polar orthorhombic (Pca21) Hf0.75Zr0.25O2 with uncompensated vacancies on 6.25% of the O sites, stress-free, one quasi-random Hf24Zr8O60 cell by r²SCAN (remark: not checked against measurements) => average clamped static dielectric constant 23.5, average high-frequency dielectric constant ε∞ 5.78, static dielectric constant along the long a axis at fixed strain 20.6, κ along b (static, fixed strain) 25.5, static dielectric tensor component ε33 at fixed strain, with 3 along the polar axis c 24.5
amorphous indium gallium zinc oxide with an atomic ratio of In:Ga:Zn = 1:1:2, Zn atom (bonded to 4 O at 1.90 to 2.10 Å), pristine, quenched model 1 by r2SCAN with semicore states (remark: such values missed their lab check; a learned potential made the glass) => nuclear quadrupole coupling constant C_Q of ⁶⁷Zn 22.3 MHz
diamond cubic Si (Fd-3m), As on Si's site next to C on Si's site, charge -1, atom: Si with 1 C at 1.87 Å and 3 Si at 2.34 to 2.42 Å, 1.9 Å from the defect by PBEsol ΔSCF on r2SCAN geometries (remark: such values missed their lab check; one k-point can split like atoms by about 0.3 eV; the frozen core may make Si's shifts 10 to 20% too large) => ΔBE(Si 2p) vs. defect-free bulk -0.01 eV
Si44N62H26 model of a-SiN:H with 20% hydrogen content, reaction Si-N + H2S → Si-SH + H-N of one molecule with one Si-N bond, attack at the Si of one SiN4 unit, 1.75 Å bond taken as typical, leaving N shared by 3 Si at 112° and 124° to this bond by r2SCAN+rVV10 (remark: this method missed its lab check on reaction energies; the glass is a bond-switching model; other bonds change too; the attacked bond doesn't fully break) => energy of reaction from the separated gas molecule and glass, negative when energetically favored 5.38 eV